Calculated properties

Q: What does r2SCAN meta-GGA give for Al2B4N3P3 (C222)?
A: The harmonic average of the effective mass of holes over crystal directions is 0.540 m_0, the VRH shear modulus G is 125.6 GPa, the polycrystalline Young's modulus (Hill) is 308.2 GPa, the Poisson's ratio (Voigt–Reuss–Hill average) is 0.227 and the polycrystalline longitudinal sound velocity is 10.63 km s⁻¹.

Q: What does optB86b-vdW give for Ag4Au4Se3S (Cm) (remark: doubtful: it includes the strain energy of another functional's geometry)?
A: The ΔEf is 0.03 eV per atom.